r²SCAN+rVV10 + SOC run on Fe adatom on free-standing monolayer black phosphorus (remark: depends on the cell's size; the same atoms are lower as another defect; such values missed their lab check) finished: transition level above valence band (0/-1) = 1.31 eV, transition level below conduction band (0/-1) = -0.28 eV, transition level relative to the vacuum level (0/-1) = -3.88 eV
r²SCAN-D4//ωB97X-D3(BJ) run on gas-phase oxidative-addition pathway from RhCl(PF₃)₂ + HCl to RhHCl₂(PF₃)₂ (remark: the same calculation in ωB97M-V missed its lab check on transition metals' reaction enthalpies) finished: reaction enthalpy at 298 K = -79.5 kJ/mol
a collision-limit estimate on r²SCAN-D4//PBE0-D3(BJ) run on the gas-phase reaction B(iPr)Cl2 → BCl2 + iPr (remark: not checked against measurements) finished: log10 of an upper bound on the high-pressure rate constant in s⁻¹ (200 °C) = -21.6, log10 of an upper bound on the high-pressure rate constant in s⁻¹ (300 °C) = -14.4, log10 of an upper bound on the high-pressure rate constant in s⁻¹ (400 °C) = -9.4
r2SCAN run on amorphous multicomponent oxide with In, Ga and Zn cations in a mole ratio of 1:2:1, O atom (bonded to 2 In and 1 Ga; 3.58 Å from the defect) at interstitial H (charge -1; as H on metal; nearest metals Zn at 1.7 Å, Ga at 1.9 Å, Zn at 2.6 Å, Ga at 2.9 Å and In at 3.0 Å) (remark: not checked against measurements; a learned potential made the glass; usually not the lowest form at this charge; includes a lasting rearrangement of the glass; without the cell's charged background, about 0.2 eV higher per unit of positive charge; with the core hole its sign may differ) finished: initial-state O 1s binding-energy shift (relative to its element's mean in the defect-free film) = -0.63 eV, initial-state O 1s binding-energy shift (relative to the same atom without the defect) = -0.51 eV
HSE06 run on 4H-silicon carbide, Mg at the Si position next to a missing C atom (Mg_Si–V_C), 4H polytype, charge +1, spin 1/2, on the hexagonal site of Si and the quasi-cubic site of C, about C1 symmetry, nucleus: C with 4 Si at 1.88 to 1.89 Å, 2.91 Å from the atom with the most spin, the 2nd highest in isotropic coupling's size of 3 such finished: principal ¹³C hyperfine value (smallest in size) = 7.12 MHz, principal ¹³C hyperfine value (middle in size) = 7.41 MHz, principal ¹³C hyperfine value (largest in size) = 22.3 MHz, core-polarization part of the isotropic ¹³C hyperfine coupling = -5.31 MHz
r2SCAN run on W (tungsten) (space group Im3̄m), one fluorine atom captured by a single vacancy, vacancies in equilibrium, under 1 bar each of HF and H2, if no compound forms (remark: not checked against measurements) finished: log10 of the solubility in F atoms per host atom (100 °C) = -70.7, log10 of the solubility in F atoms per host atom (400 °C) = -40.6, log10 of the solubility in F atoms per host atom (800 °C) = -26.6
HSE06 (relaxed in HSE06) run on F on O's site in amorphous InGaZnO4 of low density (5.24 g/cm³), at an O site originally bonded to Ga at 1.82 Å, In at 2.15 Å, In at 2.19 Å (remark: a learned potential made the glass; not checked against measurements; one site in one model) finished: reaction energy of filling the O vacancy (negative if favourable) (from ½F2, charge 0 when empty and +1 when filled, Fermi level at the conduction band minimum) = -4.65 eV, reaction energy of filling the O vacancy (negative if favourable) (from ½F2, charge +2 when empty and +1 when filled, Fermi level at the conduction band minimum) = -5.66 eV
r²SCAN+rVV10 run on ZB Al₀.₆₇Sc₀.₃₃N:Ca,O (4.17% of cations replaced by Ca, 4.17% of anions by O), stress-free, one quasi-random Al30Sc16Ca2N46O2 cell finished: effective coordination number of N = 3.8, mean bond length of N = 1.956 Å, effective coordination number of O = 3.4, mean bond length of O = 1.985 Å
rev-vdW-DF2 run on reaction Ni(EtCp)* + O* → Ni* + cyclo[C(CH2CH3)(O)CHCHCHCH]* on Ni(111) (remark: this method puts whole depositions too far uphill) finished: reaction energy (each species adsorbed separately) = 1.26 eV
r²SCAN-D4//ωB97X-D3(BJ) run on the gas-phase ion-pair formation e⁻ + IrH(chd) → Ir(chd)⁺ + H⁻ + e⁻, chd: 1,3-cyclohexadiene (remark: not checked against measurements) finished: thermochemical threshold energy at 0 K = 9.21 eV
LDA on r²SCAN+rVV10 geometries run on scandium replacing gallium paired with a vacancy of nitrogen at the 180-degree domain wall on (101̄0) in wurtzite GaN, the zigzag inversion boundary IDB*, charge +1, defect at (0.333, 0.667, 0) and (0.333, 0.667, -0.5) of the non-polar parent's cell, one defect per 99 Å² of wall, wall moving held flat (remark: not checked against measurements) finished: barrier for the same area of wall without the defect = 3.459 eV
RPBE//rev-vdW-DF2 run on cleavage of hydrogen from surface-bound CH₂NH, with CHNH and H both staying adsorbed, on NbSi₂(101̄2) terminated by silicon (remark: not checked against measurements) finished: reaction energy (each species adsorbed separately) = 0.03 eV
r²SCAN ΔSCF on r²SCAN+rVV10 geometries run on clean CoSi₂(111) with the surface stacking sequence Si/Co/Si, C atom (in C3H10AlN; bonded to 3 H and N; one of 3 alike) of reacted AlH3(NMe3) (split into C3H11AlN (on Co and Si) and H (on Co)), coverage 0.91 per nm² (remark: its lab check passed, but had no case like this; other products may be lower; the hole is probably overscreened in this small cell) finished: core-level C 1s binding energy (from the Fermi level, calibrated to one measured line) = 286.78 eV
r²SCAN-D4/SMD//B3LYP-D4 run on aqueous reaction of HF with BF₂-OSi(OH)₃ (a model cluster for borosilicate glass) that breaks the B–O bond, 3 further explicit waters, etchant at 1 mol/L, associative path (remark: this method missed its lab check; the change with temperature is unreliable; rough, as its top isn't a saddle) finished: log10 of the Eyring rate per bond in s⁻¹ (80 °C, 1 mol/L of etchant) = -0.1
PBE0-D3(BJ) run on gaseous Fe(cod)(CO)3, cod: 1,5-cyclooctadiene finished: dipole moment = 3.62 D, HOMO energy = -6.14 eV, theoretical HOMO-LUMO gap = 5.68 eV, zero-point energy = 553.0 kJ/mol, standard entropy at 298 K = 494 J/(mol K), harmonic wavenumber of the strongest infrared band = 2064 cm-1
HSE06 ΔSCF on r²SCAN+rVV10 geometries run on amorphous SiO₂ surface with OH at an areal density of 4.1 nm⁻², N atom (in C4H12NSi; bonded to H, C and Si; accepting an H bond from O) of the adsorbed product of the step O-H* + SiH2(NHtBu)2 → O-SiH2(NHtBu)* + tBuNH2, coverage 0.69 per nm² (remark: not checked against measurements; one small patch, and a learned potential made the glass; the surface is metastable, as it has a lower form; the product may have lower forms) finished: core-level N 1s binding-energy shift (relative to N bonded to H, C and Si in gaseous SiH2(NHtBu)2) = 0.74 eV
PBEsol run on single Al adatom on monolayer MoS2 under 1.5% of biaxial tension (remark: the same calculation in r2SCAN+rVV10 missed its lab check on barriers) finished: hopping diffusion barrier in the easiest direction = 0.269 eV
HSE06 ΔSCF on r²SCAN geometries run on ordered Hf₀.₅Zr₀.₅O₂ (space group Pc), Al at the Hf position next to Al at the Zr position (Al_Hf–Al_Zr), polar orthorhombic phase, Hf and Zr in alternate (001) planes, charge -2, atom: Al with 6 O at 1.90 to 2.11 Å, part of the defect (remark: such values missed their lab check, which had only other elements) finished: core-level Al 2p binding-energy shift (relative to Al on Hf's site at charge -1) = -0.22 eV
r2SCAN run on vacancy left by removing one Si atom from the Si-terminated (101) surface of MnP-type NiSi, top atoms shifted to the lowest form found in the cut's own cell (remark: not checked against measurements; a lower path may exist; this form of the face wouldn't be stable in equilibrium) finished: Vineyard attempt frequency (across [010]) = 1.5 THz, magnitude of the saddle's imaginary frequency (across [010]) = 2.7 THz
ωB97M-V/SMD//B3LYP-D4 run on the first intermediate in the aqueous cleavage of the Si-Ge bond of SiF3-GeH3 (a cluster model of SiGe) by F⁻, 3 further explicit waters, etchant at 1 mol/L, associative path; at this point: adduct finished: Si-Ge Wiberg bond order (bond to the leaving group) = 0.88, intrinsic atomic orbital charge on the central Si = 1.72 e, intrinsic atomic orbital charge on the leaving Ge = 0.10 e
PBE0-D3(BJ)/SMD//B3LYP-D4 with no outer waters run on aqueous conversion of [MoO2(H3SiO4)2(OH)]⁻ (trigonal bipyramidal, singlet, ligand bound by 2 O, protonated at O ×6) to [MoO2(H2SiO4)(H3SiO4)]⁻ (trigonal bipyramidal, singlet, ligand bound by 3 O, protonated at O ×5), balanced by liquid water; ligand, in any protonation state: silicate (remark: not checked against measurements) finished: standard Gibbs energy change at 25 °C = -7.3 kJ/mol
LAK on r²SCAN geometries run on amorphous InGaO_x (In/Ga = 1/2), In atom (with a share of the trapped electrons; neighbours O at 2.04, 2.11, 2.18 and 2.35 Å; nearest metal In at 2.94 Å; 2.14 Å from the defect) at an O vacancy (charge 0; the missing O was bonded to 4 In; nearest metals In at 1.9 Å, In at 2.1 Å, In at 2.2 Å, Ga at 3.3 Å and In at 3.6 Å) (remark: such values missed their lab check, which had only other elements; a learned potential made the glass) finished: quadrupole coupling C_Q of ¹¹⁵In = -293 MHz, field-gradient asymmetry η = 0.50
ωB97X-D3(BJ) run on gaseous Mo(EtCp)2H⁺, triplet, cation of: bis(ethylcyclopentadienyl)hydridomolybdenum (remark: a ground state's spin is unsure) finished: highest Hirshfeld spin population on one ethylcyclopentadienyl ligand = 0.16, Hirshfeld spin population on the lone H on the central Mo = 0.02
r²SCAN+rVV10 run on near-interface oxygen vacancy in a-HfO₂/a-In₃GaZn₂O₈, 1.2 Å into the amorphous In3GaZn2O8 from interface 1, total charge 0, reaction: the O vacancy + H2 → 2 H on its cations (remark: one path at one site in one model; not checked against measurements) finished: forward barrier = 1.19 eV, reverse barrier = 1.55 eV, reaction energy (final less initial state) = -0.36 eV